Calculated properties

Si2N2O in Cmc21, F on O's site next to O on N's site, charge +1, spin 1/2, about C1 symmetry, nucleus: Si with 2 N at 1.71 Å and 1 O at 1.86 Å, with the most spin by hybrid DFT (HSE06) (remark: this charge is never the stable one; the isotropic part lacks core polarization) -> ²⁹Si isotropic hf coupling (A$_{xx}$ + A$_{yy}$ + A$_{zz}$)/3 -1382 MHz, axial component b of the ²⁹Si hyperfine tensor (A∥ = a + 2b) -58.2 MHz
4H-carborundum, Mg-As pair (MgSi–AsSi), 4H polytype, charge 0, spin 1/2, on the quasi-cubic site of Si and the quasi-cubic site of Si, about C1 symmetry, nucleus: Si with 4 C at 1.85 to 1.89 Å, 1.85 Å from the atom with the most spin, the lower in isotropic coupling's size of 2 such by hybrid DFT (HSE06) (remark: the isotropic part lacks core polarization) -> ²⁹Si isotropic hf coupling (A$_{xx}$ + A$_{yy}$ + A$_{zz}$)/3 29.9 MHz, axial component b of the ²⁹Si hyperfine tensor (A∥ = a + 2b) 0.60 MHz
zircon (ZrSiO$_{4}$), P-N pair (PSi–NO), charge +1, spin 1/2, about Cs symmetry, nucleus: Si with 4 O at 1.62 to 1.63 Å, 3.55 Å from the atom with the most spin, mean of 2 alike by r2SCAN on HSE06 geometries (remark: the isotropic part lacks core polarization) -> ²⁹Si isotropic hf coupling (A$_{xx}$ + A$_{yy}$ + A$_{zz}$)/3 1.01 MHz, axial component b of the ²⁹Si hyperfine tensor (A∥ = a + 2b) -0.33 MHz
α-quartz silicon dioxide, K-C pair ($\mathrm{K_{i}}$–$\mathrm{C_{Si}}$), charge 0, spin 1/2, about C1 symmetry, nucleus: Si with 4 O at 1.60 to 1.64 Å, 2.67 Å from the atom with the most spin by r2SCAN on HSE06 geometries (remark: the isotropic part lacks core polarization) -> ²⁹Si isotropic hf coupling (A$_{xx}$ + A$_{yy}$ + A$_{zz}$)/3 -13.4 MHz, axial component b of the ²⁹Si hyperfine tensor (A∥ = a + 2b) -1.86 MHz
β-trisilicon tetranitride, Tc dopant on a Si site (TcSi), charge 0, spin 1/2, about Cs symmetry, nucleus: Si with 4 N at 1.71 to 1.75 Å, 3.27 Å from the atom with the most spin, mean of 2 alike by DD-PBE0 on HSE06 geometries (remark: the isotropic part lacks core polarization) -> ²⁹Si isotropic hf coupling (A$_{xx}$ + A$_{yy}$ + A$_{zz}$)/3 -23.1 MHz, axial component b of the ²⁹Si hyperfine tensor (A∥ = a + 2b) -1.73 MHz
wurtzite gallium(III) nitride, Si-Mn pair (SiGa–MnGa), charge +1, spin 2, about Cs symmetry, nucleus: Si with 4 N at 1.75 to 1.79 Å, part of the defect, 3.2 Å from the atom with the most spin by r2SCAN on HSE06 geometries (remark: the isotropic part lacks core polarization) -> ²⁹Si isotropic hf coupling (A$_{xx}$ + A$_{yy}$ + A$_{zz}$)/3 -3.37 MHz, axial component b of the ²⁹Si hyperfine tensor (A∥ = a + 2b) -0.44 MHz
wurtzite AlN in P63mc, B on Al's site next to Si on Al's site, charge 0, spin 1/2, about C1 symmetry, nucleus: Si with 4 N at 1.69 to 1.80 Å, part of the defect, 3.78 Å from the atom with the most spin by r2SCAN on HSE06 geometries (remark: the isotropic part lacks core polarization) -> ²⁹Si isotropic hf coupling (A$_{xx}$ + A$_{yy}$ + A$_{zz}$)/3 0.27 MHz, axial component b of the ²⁹Si hyperfine tensor (A∥ = a + 2b) -0.15 MHz
diamond cubic Si in Fd-3m, Zn on Si's site next to interstitial Ni, charge -1, spin 1/2, about Cs symmetry, nucleus: Si with 4 Si at 2.33 to 2.45 Å and 1 Ni at 2.34 Å, 2.34 Å from the atom with the most spin, mean of 2 alike by DD-PBE0 on HSE06 geometries (remark: the isotropic part lacks core polarization) -> ²⁹Si isotropic hf coupling (A$_{xx}$ + A$_{yy}$ + A$_{zz}$)/3 15.4 MHz, axial component b of the ²⁹Si hyperfine tensor (A∥ = a + 2b) 0.83 MHz
monoclinic hafnium dioxide in P2$_{1}$/c, Sn-Si pair (SnHf–SiHf), charge -1, spin 1/2, about C1 symmetry, nucleus: Si with 4 O at 1.65 to 1.72 Å, part of the defect, 3.92 Å from the atom with the most spin by r2SCAN on HSE06 geometries (remark: this charge is never the stable one; the isotropic part lacks core polarization) -> ²⁹Si isotropic hf coupling (A$_{xx}$ + A$_{yy}$ + A$_{zz}$)/3 -25.5 MHz, axial component b of the ²⁹Si hyperfine tensor (A∥ = a + 2b) -1.12 MHz
zinc-blende Si$_{0.5}$Ge$_{0.5}$, Mn dopant on a Si site (MnSi), an ordered alloy, charge +1, spin 1, about Td symmetry, nucleus: Si with 4 Ge at 2.40 Å, 5.55 Å from the atom with the most spin, mean of 6 alike by hybrid DFT (HSE06) (remark: may be spin-contaminated; the isotropic part lacks core polarization) -> ²⁹Si isotropic hf coupling (A$_{xx}$ + A$_{yy}$ + A$_{zz}$)/3 -0.66 MHz, axial component b of the ²⁹Si hyperfine tensor (A∥ = a + 2b) -0.25 MHz
cubic yttrium(III) oxide, Si-Ge pair (SiY–GeY), charge +1, spin 1/2, on the Y site with 6 O at a mean 2.28 Å and the Y site with 6 O at a mean 2.28 Å, about C1 symmetry, nucleus: Si with 4 O at 1.66 to 1.69 Å, part of the defect, 3.97 Å from the atom with the most spin by hybrid DFT (HSE06) (remark: this charge is never the stable one; the isotropic part lacks core polarization) -> ²⁹Si isotropic hf coupling (A$_{xx}$ + A$_{yy}$ + A$_{zz}$)/3 -0.86 MHz, axial component b of the ²⁹Si hyperfine tensor (A∥ = a + 2b) 0.20 MHz
hexagonal La2O3 in P-3m1, N on O's site next to Si on La's site, charge +1, spin 1/2, on the O site with 6 La at a mean 2.73 Å, about Cs symmetry, nucleus: Si with 4 O at 1.65 to 1.68 Å, part of the defect, 3.62 Å from the atom with the most spin by r2SCAN on HSE06 geometries (remark: this charge is never the stable one; the isotropic part lacks core polarization) -> ²⁹Si isotropic hf coupling (A$_{xx}$ + A$_{yy}$ + A$_{zz}$)/3 0.91 MHz, axial component b of the ²⁹Si hyperfine tensor (A∥ = a + 2b) -0.38 MHz
m-zirconium oxide, Si-Ge pair (SiZr–GeZr), charge +1, spin 1/2, about C1 symmetry, nucleus: Si with 4 O at 1.64 to 1.68 Å, part of the defect, 2.84 Å from the atom with the most spin by hybrid DFT (HSE06) (remark: the isotropic part lacks core polarization) -> ²⁹Si isotropic hf coupling (A$_{xx}$ + A$_{yy}$ + A$_{zz}$)/3 18.4 MHz, axial component b of the ²⁹Si hyperfine tensor (A∥ = a + 2b) 0.67 MHz
hafnon (hafnium orthosilicate), vacancy-Ti pair (VO–TiHf), charge -2, spin 1, about Cs symmetry, nucleus: Si with 4 O at 1.58 to 1.65 Å, 3.16 Å from the atom with the most spin by DD-PBE0 on HSE06 geometries (remark: the isotropic part lacks core polarization) -> ²⁹Si isotropic hf coupling (A$_{xx}$ + A$_{yy}$ + A$_{zz}$)/3 -5.88 MHz, axial component b of the ²⁹Si hyperfine tensor (A∥ = a + 2b) -0.48 MHz